Calculated properties

At the r²SCAN level, hexagonal TiNiB₄ [P6/mmm] shows a states at the Fermi level of 0.051 per eV per atom.
According to r²SCAN, monoclinic Zr₂Co₂Zn₃ [C2/m] has a states at the Fermi level of 0.53 per eV per atom.
According to r2SCAN+rVV10, tetragonal AgCu₂GaTe₄ [I4̄2m] has a states at the Fermi level of 0.61 per eV per atom.
According to r²SCAN, orthorhombic NiPdTe₃ [Cmc2₁] has a states at the Fermi level of 0.52 per eV per atom.
At the r²SCAN level, tetragonal V₅MoRu₄ [P4/mmm] shows a states at the Fermi level of 0.89 per eV per atom.
At the r²SCAN level, rhombohedral Ni₂Ge₃S₃ [R3̄] shows a states at the Fermi level of 0.41 per eV per atom.
At the r²SCAN level, cubic Sc₁₂Pt₆Bi [Im3̄] shows a states at the Fermi level of 0.55 per eV per atom.
According to r²SCAN, tetragonal BaCrRuP₂ [I4̄m2] has a states at the Fermi level of 0.37 per eV per atom.
At the r²SCAN level, tetragonal Ca₅Mg₄In [P4/mmm] shows a states at the Fermi level of 0.72 per eV per atom.
At the r²SCAN level, tetragonal Li₃Pd₄Sb [I4/mmm] shows a states at the Fermi level of 0.28 per eV per atom.
At the r²SCAN level, Ti3Pd2In2 [R-3m] shows a states at the Fermi level of 0.41 per eV per atom.
According to r²SCAN, tetragonal NdNi₂Si₂ [I4/mmm] has a states at the Fermi level of 0.61 per eV per atom.